First-principles data

We ran G0W0@ωB97X-D3(BJ)//ωB97X-D3(BJ) on gaseous F2 (name: fluorine) (remark: not checked against measurements) and found that its binding energy of occupied level 3 (counted from the highest, with levels of like energy grouped) is 21.0 eV and its binding energy of occupied level 4 (counted from the highest, with levels of like energy grouped) is 35.5 eV.